According to r2SCAN+rVV10, the (101) surface of monoclinic Bi7Ge8TaTe20 [Cm] (remark: may be polar) has a γ_surf of 0.38 J m⁻². According to an optimally tuned hybrid (PBE-based), rosiaite-type calcium metaantimonate has a SR exact-exchange weight from optimal tuning of 26.8 % and a spread of the Wannier function used for tuning of 0.93 Å². According to r²SCAN, Hg12Cd11VO24 [C2/m] has an atomic volume of 16.1 Å3/atom. At the r2SCAN+rVV10 level, wurtzite gallium nitride [P63mc] shows a calculated density of 6.15 g/cm3, a decomposition energy ΔEd (compound minus competing phases) of -690 meV atom⁻¹ and a cohesive energy of the solid of 4.63 eV per atom. As measured, it has a density of 6.15 g/cm³ (298 K) and a cohesive energy of 206 kcal/mol, or 4.47 eV per atom.